| crystal | space group | case | theory | remark | result |
|---|---|---|---|---|---|
| TiTe₂(0001) (P3̄m1) on a KCl(100) (Fm3̄m) substrate | - | - | r²SCAN+rVV10 | - | shortest interatomic distance across the interface 3.77 Å; interfacial dipole shift 0.360 eV |
| In₀.₅Ga₀.₅As₀.₉₃₇₅Sb₀.₀₆₂₅/In₀.₁₈₇₅Ga₀.₈₁₂₅As₀.₅₆₂₅Sb₀.₄₃₇₅ heterostructure (substrate: InP(001)) | - | - | HSE06+SOC | - | ΔEc (In₀.₁₈₇₅Ga₀.₈₁₂₅As₀.₅₆₂₅Sb₀.₄₃₇₅ relative to In₀.₅Ga₀.₅As₀.₉₃₇₅Sb₀.₀₆₂₅) 0.317 eV; ΔEv (In₀.₅Ga₀.₅As₀.₉₃₇₅Sb₀.₀₆₂₅ relative to In₀.₁₈₇₅Ga₀.₈₁₂₅As₀.₅₆₂₅Sb₀.₄₃₇₅) -0.304 eV; calculated Eg(In₀.₅Ga₀.₅As₀.₉₃₇₅Sb₀.₀₆₂₅) 0.562 eV; calculated Eg(In₀.₁₈₇₅Ga₀.₈₁₂₅As₀.₅₆₂₅Sb₀.₄₃₇₅) 0.576 eV |
| P63/mmc BN(0001) on P312 SrGeTeO6(0001) | - | - | r²SCAN+rVV10 with HSE06 band edges | - | ΔEv (BN relative to SrGeTeO₆) -0.932 eV; ΔEc (BN relative to SrGeTeO₆) -0.662 eV |
| CdSe(101̄0) (P6₃mc) on SnSe(010) (Cmcm) | - | - | r²SCAN+rVV10 with HSE06 band edges | - | ΔEv (CdSe relative to SnSe) -1.28 eV; ΔEc (CdSe relative to SnSe) -0.312 eV |
| Al(100) (Fm3̄m) on a SrHBr(001) (P4/nmm) substrate | - | - | r²SCAN+rVV10 | - | shortest interatomic distance across the interface 3.63 Å; interfacial dipole shift 0.167 eV |
| Ge₀.₈₇₅Si₀.₁₂₅/Sn₀.₀₆₂₅Si₀.₉₃₇₅ heterostructure (substrate: Si(001)) | - | - | HSE06+SOC | - | ΔEc (Sn0.0625Si0.9375 relative to Ge0.875Si0.125) -0.354 eV; ΔEv (Ge0.875Si0.125 relative to Sn0.0625Si0.9375) 0.665 eV; calculated Eg(Si₀.₁₂₅Ge₀.₈₇₅) 0.534 eV; calculated Eg(Si₀.₉₃₇₅Sn₀.₀₆₂₅) 0.846 eV |
| LiCl(100) (Fm3̄m) on a Sr₂Sn(001) (Pnma) substrate | - | - | r²SCAN+rVV10 | - | work of separation 0.400 J/m²; shortest interatomic distance across the interface 2.73 Å; interfacial dipole shift -0.229 eV |
| Fm-3m Cu(110) on I4/mmm PbF4(001), fit 2 | - | - | r²SCAN+rVV10 with HSE06 band edges | this method failed a lab check: a barrier's change between two metals on one substrate | Schottky barrier height for electrons -0.111 eV; Schottky barrier height for holes 3.87 eV |
| NaBaTiSbO6 | P4/nmm | - | DFT (r2SCAN) | - | formation energy from the elements -2.6 eV atom⁻¹ |
| SnInTe₂ | P4/mmm | (110) surface plane | DFT (r2SCAN) | - | surface energy 0.2 J/m² |
| ZnSb₂O₆(100) (P4₂/mnm) covered by RhSi(100) (P2₁3) | - | - | r²SCAN+rVV10 with HSE06 band edges | this method failed a lab check: a barrier's change between two metals on one substrate | Schottky barrier height for electrons -0.0459 eV; Schottky barrier height for holes 2.86 eV |
| NdCd(110) (Pm3̄m) on an AlN(112̄0) (P6₃mc) substrate | - | - | r²SCAN+rVV10 | - | shortest interatomic distance across the interface 2.41 Å; interfacial dipole shift -0.236 eV |
| InN(101̄0) (P6₃mc) on Ba₂CaWO₆(101) (I4/m), coincidence cell 3 | - | - | r²SCAN+rVV10 with HSE06 band edges | - | ΔEv (InN relative to Ba₂CaWO₆) 1.10 eV; ΔEc (InN relative to Ba₂CaWO₆) -2.46 eV |
| LiBr(100) (Fm3̄m) on Zn₃P₂(001) (P4₂/nmc) | - | - | r²SCAN+rVV10 with HSE06 band edges | - | ΔEv (LiBr relative to Zn₃P₂) -3.64 eV; ΔEc (LiBr relative to Zn₃P₂) 1.33 eV |
| CaTiO₃(001) (Pnma) on a La₂Si₂O₇(011) (P2₁/c) substrate | - | - | r²SCAN+rVV10 | - | work of separation 0.940 J/m²; shortest interatomic distance across the interface 2.30 Å; interfacial dipole shift 0.226 eV |
| P4/mmm Ba2Nb5O9(001) on F-43m BAs(100) | - | - | r²SCAN+rVV10 with HSE06 band edges | this method failed a lab check: a barrier's change between two metals on one substrate | Schottky barrier height for electrons 1.53 eV; Schottky barrier height for holes 0.223 eV |